DFT results

Task: estimate the HSE result for Br$_4$EuK$_2$ in Pbam.
Answer: calculated minimum direct band gap 3.23 eV

Q: What does r²SCAN give for B$_2$Ba$_2$CaPt$_7$ in R-3m?
A: The closest Pt–B contact distance is 2.16 Å, the smallest platinum–platinum separation d$_{min}$ is 2.76 Å, the closest Ca–Pt contact distance is 3.16 Å and the closest Ba–Pt contact distance is 3.28 Å.

Task: estimate the r²SCAN result for Ca6Zn2Al in Immm.
Answer: volume dependence of the magnetic moment, ∂ln m/∂ln V -0.54 and B 28.0 GPa

Task: estimate the r2SCAN+U result for MgIn2VO6 in P1.
Answer: magnitude of the V quadrupole coupling constant 8.52 MHz and V NQR frequency ν$_{NQR}$ (highest line) 1.82 MHz

Q: What does r2SCAN+rVV10 give for C$_{24}$H$_{14}$O in P2$_1$?
A: The heat of formation is 0.0 eV/atom.

Q: What does HSE give for CaF$_8$Li$_2$Ru in Cmmm?
A: The calculated minimum direct band gap is 2.99 eV.

Task: estimate the r2SCAN+rVV10 result for La3P2 in P-3m1.
Answer: incompressibility 45 GPa

Task: estimate the r2SCAN+rVV10 result for BrHK$_2$ in Pnma.
Answer: effective mass of electrons along the crystallographic a axis 0.61 mₑ, m$_e$*[010] 0.62 mₑ and effective electron mass in the c direction 0.81 mₑ

Q: What does r²SCAN give for CaRhZn4 in Pmma?
A: The real part of the dielectric constant at a wavelength of 633 nm is -13 and the optical dielectric constant (imaginary part, 633 nm) is 15.

Q: What does r²SCAN give for Cs$_3$HO$_8$S$_2$ in C2/m?
A: The elastic stiffness C44 is 12.2 GPa, the elastic stiffness C55 is 12.6 GPa, the elastic stiffness C66 is 12.2 GPa, the elastic stiffness C15 is 9.4 GPa, the elastic stiffness C25 is -3.8 GPa and the elastic stiffness C35 is -1.0 GPa.

Task: estimate the r²SCAN result for CrGe$_3$Pt$_4$Sr$_2$ in P-4m2.
Answer: elastic stiffness C11 149 GPa, elastic stiffness C12 69.7 GPa, elastic stiffness C13 97.3 GPa, elastic stiffness C33 169 GPa, elastic stiffness C44 49.1 GPa and elastic stiffness C66 2.8 GPa

Q: What does r²SCAN give for K$_2$O$_4$Se in Fddd?
A: The energy separation between the two highest valence bands is 0.00 eV.

Q: What does r2SCAN+rVV10 give for Br$_8$Cu$_2$PdTl$_3$ in P-3m1?
A: The absolute local spin moment on Pd including SOC is 0.39 μB and the net spin moment with SOC is 0.78 μB per formula unit.

Q: What does r²SCAN give for CN$_3$Sc$_8$ in R-3m?
A: The Sc 3d PDOS at E$_F$ (states/eV/Sc atom) is 0.81, the C 2p PDOS at E$_F$ (states/eV/C atom) is 0.049 and the N 2p PDOS at E$_F$ (states/eV/N atom) is 0.027.

Q: What does HSE give for InO$_6$RuSr$_2$ in C2/m?
A: The calculated minimum direct band gap is 2.66 eV.

Task: estimate the r²SCAN result for Y2MnC2 in C2/m.
Answer: mean Bader basin volume V$_{Bader}$ of Y 15.6 Å³, mean Bader basin volume V$_{Bader}$ of Mn 16.8 Å³ and mean Bader basin volume V$_{Bader}$ of C 16.9 Å³

Task: estimate the r²SCAN result for Ga$_3$Hf$_2$Ru in P6$_3$/mmc.
Answer: μ$_{0M}$ 0.072 T and degree of spin polarisation at the Fermi energy 39 %

Task: estimate the r²SCAN result for AuCaMg$_3$ in P2$_1$/m.
Answer: real part of the dielectric constant at a wavelength of 633 nm -15 and optical dielectric constant (imaginary part, 633 nm) 13

Task: estimate the r²SCAN result for IrLa$_2$NaO$_6$ in P2$_1$/c.
Answer: magnitude of the La quadrupole coupling constant 56.6 MHz and La NQR frequency ν$_{NQR}$ (highest line) 12.0 MHz

Q: What does r²SCAN give for Ge$_6$Lu$_4$Rh$_7$ in Im-3m?
A: The interband contribution to ε$_2$ at 3 eV is 16 and the interband contribution to ε$_2$ at 5 eV is 8.9.

Task: estimate the r²SCAN result for Al$_9$Pd$_3$Y in R32.
Answer: average volume per atom 18 Å^3/atom

Task: estimate the r²SCAN result for Co$_6$FeGa in P-6m2.
Answer: bare intraband plasma frequency ħω_p 5.05 eV, lowest unscreened intraband plasma energy over electric-field directions 4.77 eV, position of the lowest plasmon resonance 14.31 eV, −Re(ε)/Im(ε) at a wavelength of 633 nm 0.26, solar-weighted absorptance of an optically thick sample 32 % and luminous transmittance T$_{lum}$ for a 10 nm thin film 16 %

Task: estimate the r²SCAN result for ScAg2Si2 in I4/mmm.
Answer: resistivity × MFP, worst axis 21.7 ×10⁻¹⁶ Ω m²

Q: What does r2SCAN+U give for F$_5$InMn in Immm?
A: The n(F 2p) per atom summed over filled states is 5.6 and the occupied F 2p band centre relative to the VBM is -3.74 eV.